{"formula": "β-Si3N4", "case": "Re at the Si position (Re_{Si}), net spin 2 μB at charge -5 and 1 μB at charge -6", "xc": "HSE", "remark": "an unsure charge correction; such energies were too low in their lab check", "vertical photoionization energy (electron release from charge -6) [eV]": 0.97, "vertical emission energy if radiative (hole capture at charge -6) [eV]": 4.79}
{"formula": "wurtzite AlN", "sg": "P63mc, hexagonal", "case": "N antisite on the Al site (N_{Al}), net spin 1 μB at charge -3 and 0 μB at charge -4, in a metastable form at charge -3", "xc": "r²SCAN", "remark": "an unsure charge correction; such energies were too low in their lab check", "vertical photoionization energy (electron release from charge -4) [eV]": 1.79, "vertical emission energy if radiative (hole capture at charge -4) [eV]": 3.11}
{"formula": "monoclinic ZrO2", "sg": "P21/c", "case": "W on Zr's site, net spin 2 μB at charge 0 and 3 μB at charge -1", "xc": "DD-r2SCAN", "remark": "such values missed their lab check", "vertical photoionization energy (electron release from charge -1) [eV]": 2.22}
{"formula": "baddeleyite-type HfO2", "case": "F-H pair (F_{O}–H_{i}), on the O site with 3 Hf neighbours at a mean 2.08 Å, net spin 0 μB at charge +2 and 1 μB at charge +1", "xc": "r²SCAN", "remark": "one charge is never the lowest (negative U); the pair isn't bound at some charges; such energies were too low in their lab check", "vertical photoionization energy (electron release from charge +1) [eV]": 0.88}
{"formula": "HfZrO4", "sg": "Pc, monoclinic", "case": "Ga at the Hf position (Ga_{Hf}), net spin 1 μB at charge -2 and 0 μB at charge -3", "xc": "HISS", "remark": "one charge is never the lowest (negative U); the same atoms are lower as another defect; such values missed their lab check", "vertical photoionization energy (electron release from charge -3) [eV]": 2.11}
{"formula": "InGaZnO4", "sg": "P2/m, monoclinic", "case": "Ga-vacancy pair (Ga_{Zn}–Vac_{O}), with its cations ordered, on the O site with 3 In + 1 Zn neighbours at a mean 2.12 Å, net spin 0 μB at charge +3 and 1 μB at charge +2", "xc": "DD-r2SCAN", "remark": "one charge is never the lowest (negative U); the pair isn't bound at some charges; such values missed their lab check", "vertical photoionization energy (electron release from charge +2) [eV]": 2.11, "vertical emission energy if radiative (hole capture at charge +2) [eV]": 1.97}
{"formula": "4H-SiC", "case": "P-vacancy pair (P_{C}–Vac_{Si}), on the hexagonal site of C and the quasi-cubic site of Si, net spin 1 μB at charge -2 and 0 μB at charge -3, in a metastable form at charge -3", "xc": "r²SCAN", "remark": "the same atoms are lower as another defect; such energies were too low in their lab check", "vertical photoionization energy (electron release from charge -3) [eV]": 0.40, "vertical emission energy if radiative (hole capture at charge -3) [eV]": 2.21}
{"formula": "c-BN", "case": "O at the N position (O_{N}), net spin 1 μB at charge 0 and 0 μB at charge -1", "xc": "HISS", "remark": "one charge is never the lowest (negative U); such values missed their lab check", "vertical photoionization energy (electron release from charge -1) [eV]": 2.95, "vertical emission energy if radiative (hole capture at charge -1) [eV]": 3.70}
{"formula": "c-In2O3", "case": "In vacancy defect (Vac_{In}), on the In site with 6 O neighbours at a mean 2.19 Å, net spin 3 μB at charge +2 and 2 μB at charge +1", "xc": "HSE", "remark": "the same atoms are lower as another defect; the spin is unsure; the host also self-traps holes; such energies were too low in their lab check", "vertical photoionization energy (hole release from charge +2) [eV]": 1.66}
{"formula": "alpha-quartz SiO2", "case": "Fe in an interstitial position (Fe_{i}), net spin 4 μB at charge 0 and 3 μB at charge -1", "xc": "r²SCAN", "remark": "the spin is unsure; such energies were too low in their lab check", "vertical photoionization energy (electron release from charge -1) [eV]": 2.65, "vertical emission energy if radiative (hole capture at charge -1) [eV]": 3.96, "vertical photoionization energy (hole release from charge 0) [eV]": 6.57}
{"formula": "diamond-cubic Ge", "sg": "Fd-3m, cubic", "case": "C-H pair (C_{Ge}–H_{i}), net spin 1 μB at charge 0 and 0 μB at charge -1, in a metastable form at charge -1", "xc": "r²SCAN", "remark": "such energies were too low in their lab check", "vertical photoionization energy (electron release from charge -1) [eV]": 0.27, "vertical emission energy if radiative (hole capture at charge -1) [eV]": 0.18}
{"formula": "alpha-Al2O3", "sg": "R-3c", "case": "interstitial Ru, net spin 2 μB at charge 0 and 1 μB at charge -1", "xc": "DD-r2SCAN", "remark": "the spin is unsure; a lower electronic state was found; one charge is never the lowest (negative U); such values missed their lab check", "vertical photoionization energy (electron release from charge -1) [eV]": 4.74, "vertical emission energy if radiative (hole capture at charge -1) [eV]": 5.41}